DFT results

When interstitial chlorine diffusion in WC (tungsten monocarbide) (P-6m2, #187) (Cl sitting on an C site, C displaced, along the slowest direction (small anisotropy)) is calculated with RPBE + harmonic transition-state theory on rescaled r2SCAN geometries and vibrations (remark: not checked against measurements; the small cell strains the interstitial, raising its energy; the small cell strains the saddle, raising its energy; a lower path may have been missed; most of the impurity would be trapped at vacancies, so a measured diffusivity would be lower), the log10 of the diffusivity in m²/s (100 °C) is -67.7, the log10 of the diffusivity in m²/s (400 °C) is -40.6, the log10 of the diffusivity in m²/s (800 °C) is -28.0, the activation energy of diffusion (Arrhenius slope at 400 °C) is 4.51 eV and the log10 of the diffusion prefactor D0 in m²/s (400 °C) is -6.8.

When interstitial fluorine diffusion in MoSi<sub>2</sub> (moly disilicide) (I4/mmm, #139) (direction of minimum diffusion coefficient: [001]) is calculated with r2SCAN+rVV10 + harmonic transition-state theory on rescaled r2SCAN geometries and vibrations (remark: not checked against measurements; most of the impurity would be trapped at vacancies, so a measured diffusivity would be lower), the log10 of the diffusivity in m²/s (100 °C) is -16.6, the log10 of the diffusivity in m²/s (400 °C) is -12.0, the log10 of the diffusivity in m²/s (800 °C) is -9.9, the activation energy of diffusion (Arrhenius slope at 400 °C) is 0.75 eV and the log10 of the diffusion prefactor D0 in m²/s (400 °C) is -6.4.

We ran r2SCAN+rVV10 + harmonic transition-state theory on rescaled r2SCAN geometries and vibrations on interstitial oxygen diffusion in C1 N1 Ti2 (I4<sub>1</sub>/amd, #141) (ground state O_N with the N atom pushed out, slow direction lying in (001)) (remark: not checked against measurements; the lowest interstitial has a host atom off its site, which may take a high barrier to reach; in the undisturbed crystal it would dissolve less, bind to vacancies much more strongly and perhaps move faster; most of the impurity would be trapped at vacancies, so a measured diffusivity would be lower; reaching this path from the most stable site may cost more) and found that its log10 of the diffusivity in m²/s (100 °C) is -31.7, its log10 of the diffusivity in m²/s (400 °C) is -21.1, its log10 of the diffusivity in m²/s (800 °C) is -16.2, its activation energy of diffusion (Arrhenius slope at 400 °C) is 1.76 eV and its log10 of the diffusion prefactor D0 in m²/s (400 °C) is -7.9.

When interstitial fluorine diffusion in MoN (molybdenum mononitride) (Pnma, #62) (direction of minimum diffusion coefficient: [100]) is calculated with r2SCAN+rVV10 + harmonic transition-state theory on rescaled r2SCAN geometries and vibrations (remark: not checked against measurements; the small cell strains the saddle, raising its energy; most of the impurity would be trapped at vacancies, so a measured diffusivity would be lower), the log10 of the diffusivity in m²/s (100 °C) is -40.3, the log10 of the diffusivity in m²/s (400 °C) is -24.9, the log10 of the diffusivity in m²/s (800 °C) is -17.7, the activation energy of diffusion (Arrhenius slope at 400 °C) is 2.57 eV and the log10 of the diffusion prefactor D0 in m²/s (400 °C) is -5.7.

When interstitial iodine diffusion in TiSi (titanium monosilicide) (Pnma, #62) (in its stable configuration I displaces Si and occupies its site, along [100], where diffusion is fastest) is calculated with RPBE + harmonic transition-state theory on rescaled r2SCAN geometries and vibrations (remark: not checked against measurements; the lowest interstitial has a host atom off its site, which may take a high barrier to reach; in the undisturbed crystal it would dissolve less, bind to vacancies much more strongly and perhaps move faster; the small cell strains the interstitial, raising its energy; the small cell strains the saddle, raising its energy; one saddle of the network is mostly a move of host atoms, with an assumed prefactor; most of the impurity would be trapped at vacancies, so a measured diffusivity would be lower), the log10 of the diffusivity in m²/s (100 °C) is -31.5, the log10 of the diffusivity in m²/s (400 °C) is -20.4, the log10 of the diffusivity in m²/s (800 °C) is -15.3, the activation energy of diffusion (Arrhenius slope at 400 °C) is 1.84 eV and the log10 of the diffusion prefactor D0 in m²/s (400 °C) is -6.6.

When interstitial iodine diffusion in TiAlN<sub>2</sub> (titanium aluminum nitride) (I4<sub>1</sub>/amd, #141) (kick-out configuration with I in place of N at the energy minimum, transport in the fastest direction, lying within the (001) plane) is calculated with r2SCAN + harmonic transition-state theory (remark: not checked against measurements; the small cell strains the interstitial, raising its energy; the small cell strains the saddle, raising its energy; one saddle of the network is mostly a move of host atoms, with an assumed prefactor; a lower path may have been missed; most of the impurity would be trapped at vacancies, so a measured diffusivity would be lower; reaching this path from the most stable site may cost more), the log10 of the diffusivity in m²/s (100 °C) is -61.7, the log10 of the diffusivity in m²/s (400 °C) is -37.5, the log10 of the diffusivity in m²/s (800 °C) is -26.3, the activation energy of diffusion (Arrhenius slope at 400 °C) is 4.02 eV and the log10 of the diffusion prefactor D0 in m²/s (400 °C) is -7.4.

When interstitial oxygen diffusion in ZrB<sub>2</sub> (zirconium boride) (P6/mmm, #191) (direction of minimum diffusion coefficient: [001]) is calculated with r2SCAN + harmonic transition-state theory (remark: not checked against measurements), the log10 of the diffusivity in m²/s (100 °C) is -22.3, the log10 of the diffusivity in m²/s (400 °C) is -15.2, the log10 of the diffusivity in m²/s (800 °C) is -12.0, the activation energy of diffusion (Arrhenius slope at 400 °C) is 1.18 eV and the log10 of the diffusion prefactor D0 in m²/s (400 °C) is -6.4.

When one additional H atom incorporated in an amorphous W<sub>36</sub>Si<sub>14</sub>N<sub>50</sub> matrix (mean across supercells, quantum tunneling not included) is calculated with PBEsol + harmonic transition-state theory on rescaled r2SCAN geometries and vibrations (remark: not checked against measurements; a site's energy may be too low, if the glass itself settled; for H in metallic glasses such barriers are mostly above the measured ones; a learned potential made the glass; may be off by several orders of magnitude), the log10 of the diffusivity in m²/s (25 °C) is -32.5, the log10 of the diffusivity in m²/s (100 °C) is -27.3 and the log10 of the diffusivity in m²/s (400 °C) is -17.9.

When interstitial carbon diffusion in NiSi (nickel monosilicide) (Pnma, #62) (fastest direction: [100]) is calculated with PBEsol + harmonic transition-state theory on rescaled r2SCAN geometries and vibrations (remark: not checked against measurements; one hop wasn't confirmed by a DFT saddle, so a barrier may be higher; reaching this path from the most stable site may cost more), the log10 of the diffusivity in m²/s (100 °C) is -18.6, the log10 of the diffusivity in m²/s (400 °C) is -13.1, the log10 of the diffusivity in m²/s (800 °C) is -10.6, the activation energy of diffusion (Arrhenius slope at 400 °C) is 0.90 eV and the log10 of the diffusion prefactor D0 in m²/s (400 °C) is -6.4.

When interstitial hydrogen diffusion in NbB<sub>2</sub> (niobium diboride) (P6/mmm, #191) (in the (001) plane, along the overall fastest direction, excluding tunneling) is calculated with r2SCAN + harmonic transition-state theory (remark: not checked against measurements; the real crystal is probably full of vacancies, unlike this ideal one; most of the impurity would be trapped at vacancies, so a measured diffusivity would be lower), the log10 of the diffusivity in m²/s (100 °C) is -11.9, the log10 of the diffusivity in m²/s (400 °C) is -9.6, the log10 of the diffusivity in m²/s (800 °C) is -8.5, the activation energy of diffusion (Arrhenius slope at 400 °C) is 0.40 eV and the log10 of the diffusion prefactor D0 in m²/s (400 °C) is -6.6.

When an extra Br atom in amorphous TaN (mean over cells, no tunneling) is calculated with PBEsol + harmonic transition-state theory on rescaled r2SCAN geometries and vibrations (remark: not checked against measurements; a saddle's energy may be too low, if the glass itself settled; a site's energy may be too low, if the glass itself settled; a most stable site has a host atom moved to another place, and a lower one may have been missed; mostly host atoms move at a saddle, so the prefactor is poor; a cell of the glass isn't fully settled; the settled glass's own saddles weren't calculated, which makes the barrier unsure; for H in metallic glasses such barriers are mostly above the measured ones; a learned potential made the glass; may be off by several orders of magnitude), the log10 of the diffusivity in m²/s (25 °C) is -93.3, the log10 of the diffusivity in m²/s (100 °C) is -76.1 and the log10 of the diffusivity in m²/s (400 °C) is -45.5.

We ran r2SCAN + harmonic transition-state theory on interstitial oxygen diffusion in Ru-Ti compound RuTi (Pm-3m, #221) (remark: not checked against measurements) and found that its log10 of the diffusivity in m²/s (100 °C) is -31.5, its log10 of the diffusivity in m²/s (400 °C) is -20.3, its log10 of the diffusivity in m²/s (800 °C) is -15.1, its activation energy of diffusion (Arrhenius slope at 400 °C) is 1.87 eV and its log10 of the diffusion prefactor D0 in m²/s (400 °C) is -6.3.